{"formula": "YHfRu2", "sg": "P4/mmm", "case": "-2.4% biaxial strain in the (001) plane", "xc": "MACE-MPA-0 (machine-learned potential)", "energy relative to the unstrained cell [meV/atom]": 22.28, "mean in-plane stress, positive in tension [GPa]": -8.194}
{"formula": "Ag₃Cu₃Sn₂", "sg": "Pm, #6", "case": "+1.5% shear strain between [010] and [100]", "xc": "SevenNet-0 (machine-learned potential)", "energy relative to the unstrained cell [meV/atom]": 0.169, "shear stress [GPa]": 0.215}